PBEsol+DMFT gives HfCrAl4 (space group Pmma, orthorhombic) a maximum long-time d-shell magnetic moment in the paramagnetic phase of 1.066 μ_B and a largest unscreened (instantaneous) d-shell local moment of 2.199 μ_B.